DFT results

ScVB3 [Cmcm] was studied in r²SCAN, where its computed band gap equals 0.0 eV.